orthorhombic Ba2AgHfSe5 (space group Cmc21) by r²SCAN+rVV10 -> Ag 4d PDOS at E_F (states/eV/Ag atom) 0.42, Ba 5d PDOS at E_F (states/eV/Ba atom) 0.055, Hf 5d PDOS at E_F (states/eV/Hf atom) 0.085, Se 4p PDOS at E_F (states/eV/Se atom) 0.51
orthorhombic KLiPaS3 (space group Cmcm) by r²SCAN shifted to the HSE06 gap -> refractive index extrapolated to infinite wavelength 2.09, high-frequency dielectric constant ε_∞ 4.35, index of refraction at 589 nm 2.17, Δn (long-wavelength limit) 0.176, birefringence (λ = 589 nm) 0.210, photon energy at which the direct absorption coefficient reaches 1 μm⁻¹ 2.44 eV
triclinic Fe3Al2Si3 (space group P-1) by r²SCAN shifted to the HSE06 gap -> refractive index extrapolated to infinite wavelength 4.30, high-frequency dielectric constant ε_∞ 18.5, index of refraction at 589 nm 4.92, Δn (long-wavelength limit) 0.239, birefringence (λ = 589 nm) 1.468, photon energy at which the direct absorption coefficient reaches 1 μm⁻¹ 1.21 eV
monoclinic Fr4AmO5 (space group C2) by r²SCAN -> mean atoms-in-molecules (AIM) charge on Fr 0.84 e, mean atoms-in-molecules (AIM) charge on Am 2.38 e, mean atoms-in-molecules (AIM) charge on O -1.15 e